DFT results

DFT (PBE) gives Al2Ga3InP6 in Pm ([010] axis strained uniaxially by +1.5%) (remark: doubtful) a hole mass (harmonic mean over directions) of 0.250 m_e. rev-vdW-DF2 predicts that AlB2N3 in Amm2 (remark: doubtful) has a hole mass (harmonic mean over directions) of 1.071 m_e. PW91 gives Al2GaInS6 in R3 a hole mass (harmonic mean over directions) of 0.647 m_e. vdW-DF gives AgLiTa2O6 in Cmmm a hole mass (harmonic mean over directions) of 0.905 m_e. WC predicts that PbBaCl6 in R-3m has a hole mass (harmonic mean over directions) of 1.585 m_e. DFT (PBE) predicts that LiPN2 in I-42d ((001) plane strained biaxially by -1.5%, remaining dimensions unchanged) has a hole mass (harmonic mean over directions) of 1.311 m_e, an energy relative to the unstrained cell of 4.021 meV/atom and a mean in-plane stress, positive in tension of -4.492 GPa. PBE+D3(BJ) gives WMoSe4 in P-3m1 (+2.4% [11-20] uniaxial strain, lateral dimensions fixed) a hole mass (harmonic mean over directions) of 0.880 m_e, an energy relative to the unstrained cell of 6.231 meV/atom and a uniaxial stress, positive in tension of 4.192 GPa. LAK predicts that CaMg2PBi in P3m1 ((11-20) plane strained biaxially by +3.6%, remaining dimensions unchanged) has a hole mass (harmonic mean over directions) of 0.203 m_e, an energy relative to the unstrained cell of 20.99 meV/atom and a mean in-plane stress, positive in tension of 3.337 GPa. PBE+SOC predicts that CsNaH2 in R-3m (remark: doubtful) has a hole mass (harmonic mean over directions) of 0.756 m_e. DFT (LDA) predicts that Hf2ZrBa3O9 in P4/mmm ([001] axis strained uniaxially by +1.5%) (remark: doubtful) has a hole mass (harmonic mean over directions) of 1.206 m_e. RPBE+D3 predicts that LiBr in P63/mmc (remark: doubtful) has a hole mass (harmonic mean over directions) of 1.624 m_e. DFT (PBEsol) predicts that ZnCd2SeTe2 in P3m1 ((0001) in-plane biaxial strain of +0.75%) has a hole mass (harmonic mean over directions) of 0.143 m_e, an energy relative to the unstrained cell of 0.702 meV/atom and a mean in-plane stress, positive in tension of 0.614 GPa.